crystal	symmetry	method	remark	result	measured
Al5 Cr2 Ta1 Ti1	No. 8	r2SCAN meta-GGA	-	density 5.891 g/cm³; mean distance to the nearest neighbour 2.587 Å; lattice constant a 9.512 Å; lattice constant b 3.275 Å; lattice constant c 8.940 Å; β of the conventional cell 108.8 °	-
Ag1 In6 Ni1 Pd4	No. 139	r2SCAN meta-GGA	-	density 10.16 g/cm³; mean distance to the nearest neighbour 2.812 Å; lattice constant a 4.650 Å; lattice constant c 19.36 Å; mean distance from the Ag site to its 8 nearest neighbours 2.832 Å	-
Cu1 Ge1 La3 S7	No. 173	GGA-PBEsol	-	density 4.899 g/cm³; mean distance to the nearest neighbour 2.380 Å; lattice constant a 10.23 Å; lattice constant c 5.818 Å; mean distance from the Ge site to its 4 nearest neighbours 2.222 Å	a = 10.294 Å (hexagonal)
Al4 C1 F6 O1	No. 160	rVV10	-	density 1.861 g/cm³; mean distance to the nearest neighbour 1.630 Å; lattice constant a 11.34 Å; lattice constant c 6.002 Å	-
Fe1 Ga1 O4	No. 109	r2SCAN meta-GGA	-	density 5.539 g/cm³; mean distance to the nearest neighbour 1.830 Å; lattice constant a 6.266 Å; lattice constant c 5.790 Å; mean distance from the Ga site to its 6 nearest neighbours 1.944 Å	-
Sc2CoAlGe	C2/m	r2SCAN meta-GGA	-	density 4.775 g/cm³; mean distance to the nearest neighbour 2.506 Å; lattice constant a 9.749 Å; lattice constant b 3.991 Å; lattice constant c 9.791 Å; β of the conventional cell 114.9 °	-
Mn2CrSi	I4/mmm	GGA-PBEsol	doubtful	density 7.176 g/cm³; mean distance to the nearest neighbour 2.406 Å; lattice constant a 3.944 Å; lattice constant c 11.30 Å; mean distance from the Cr site to its 8 nearest neighbours 2.447 Å	-
S1 Se2 Te1 Zn4	No. 8	r2SCAN meta-GGA	-	density 5.161 g/cm³; mean distance to the nearest neighbour 2.415 Å; lattice constant a 13.24 Å; lattice constant b 8.066 Å; lattice constant c 9.613 Å; β of the conventional cell 133.5 °	-